With PBEsol, we obtain for Cd2HgZnSe4 in Pmm2 an isotropic shear modulus μ (Hill approximation) of 17.47 GPa, an isotropic Young's modulus in the Voigt–Reuss–Hill (VRH) scheme of 47.34 GPa, a ν (Hill average) of 0.355, a longitudinal wave velocity of the polycrystalline aggregate of 3.521 km s⁻¹, a v$_t$ (polycrystal) of 1.669 km s⁻¹ and a Debye temperature (elastic) of 187.1 K. With PET-OMAD-S (machine-learned potential), we obtain for LiSeSbS in Pm an isotropic shear modulus μ (Hill approximation) of 14.56 GPa, an isotropic Young's modulus in the Voigt–Reuss–Hill (VRH) scheme of 38.97 GPa, a ν (Hill average) of 0.338, a longitudinal wave velocity of the polycrystalline aggregate of 3.632 km s⁻¹, a v$_t$ (polycrystal) of 1.795 km s⁻¹ and a Debye temperature (elastic) of 214.0 K. Calculations on ThCr2Si2-type BaRu$_2$As$_2$ in I4/mmm, No. 139 with PET-OMAD-S (machine-learned potential) yield an isotropic shear modulus μ (Hill approximation) of 38.88 GPa, an isotropic Young's modulus in the Voigt–Reuss–Hill (VRH) scheme of 99.86 GPa, a C$_{11}$ of 158.7 GPa, a C$_{12}$ of 62.49 GPa, a C$_{13}$ of 56.29 GPa and a C$_{33}$ of 77.35 GPa. Calculations on KRb4CuO2Se in P4/mmm with PBEsol yield an isotropic shear modulus μ (Hill approximation) of 10.17 GPa, an isotropic Young's modulus in the Voigt–Reuss–Hill (VRH) scheme of 26.74 GPa, a C$_{11}$ of 44.42 GPa, a C$_{12}$ of 7.98 GPa and a C$_{13}$ of 14.60 GPa. Calculations on InPS$_2$Se$_2$ in P1, No. 1 with PET-OMAD-S (machine-learned potential) yield an isotropic shear modulus μ (Hill approximation) of 10.13 GPa, an isotropic Young's modulus in the Voigt–Reuss–Hill (VRH) scheme of 25.72 GPa, a ν (Hill average) of 0.269, a longitudinal wave velocity of the polycrystalline aggregate of 2.841 km s⁻¹, a v$_t$ (polycrystal) of 1.596 km s⁻¹ and a Debye temperature (elastic) of 179.4 K. With PBEsol, we obtain for ordered LiMg$_{0.5}$Hg$_{0.5}$Bi in P$\bar{4}$m2, No. 115 an isotropic shear modulus μ (Hill approximation) of 15.95 GPa, an isotropic Young's modulus in the Voigt–Reuss–Hill (VRH) scheme of 41.54 GPa, a C$_{11}$ of 59.52 GPa, a C$_{12}$ of 20.46 GPa, a C$_{13}$ of 26.13 GPa and a C$_{33}$ of 50.96 GPa. With SevenNet-0 (machine-learned potential), we obtain for Mo$_3$N$_2$ in R$\bar{3}$m, No. 166 an isotropic shear modulus μ (Hill approximation) of 90.67 GPa, an isotropic Young's modulus in the Voigt–Reuss–Hill (VRH) scheme of 249.8 GPa, a C$_{11}$ of 458.4 GPa, a C$_{12}$ of 287.0 GPa, a C$_{13}$ of 236.2 GPa and a C$_{33}$ of 637.5 GPa. With PET-OMat-S (machine-learned potential), we obtain for SrVO$_2$ in C2/m, No. 12 (remark: doubtful) an isotropic shear modulus μ (Hill approximation) of 72.66 GPa, an isotropic Young's modulus in the Voigt–Reuss–Hill (VRH) scheme of 178.8 GPa, a ν (Hill average) of 0.230, a longitudinal wave velocity of the polycrystalline aggregate of 6.307 km s⁻¹, a v$_t$ (polycrystal) of 3.734 km s⁻¹ and a Debye temperature (elastic) of 516.0 K.